Simulation summary

GGA-PBEsol predicts that AgTeSe2 [I4/mmm] has a computed E$_{gap}$ of 0.0 eV.

GGA-PBEsol predicts that a neutral missing nickel atom (V$_{Ni}$) in L12 Fe$_3$Ni (32-atom cell) (remark: doubtful) has a total magnetic moment per cell of 48.5 μB.

PBE+D3(BJ) gives a free-standing 2D crystal of bismuth sulfide [R$\bar{3}$m, No. 166] (2 layers) an ionization potential of 6.0 eV.

r²SCAN+SOC predicts that CN$_2$TiW$_2$ [P$\bar{6}$m2, No. 187] has a mean density of states in a window of roughly ±0.4 eV centred on E$_F$ of 0.225 states/eV per atom.